HSE06 predicts that CuBi3O6 (space group P2/m, No. 10) has a calculated electronic band gap of 1.44 eV.